Calculated properties

With HISS, we obtain for an O vacancy near the interface of amorphous Al<sub>2</sub>O<sub>3</sub> on bixbyite In<sub>2</sub>O<sub>3</sub>(001) (interface 2, 4.8 Å deep in bixbyite In<sub>2</sub>O<sub>3</sub>, In coordination 4) (remark: one site in one model; not converged with the cell's size; the same calculation in HSE06 missed its lab check) a +2/+1 transition level above the VBM of bixbyite In<sub>2</sub>O<sub>3</sub> of 3.05 eV and a +1/0 transition level above the VBM of bixbyite In<sub>2</sub>O<sub>3</sub> of 3.09 eV.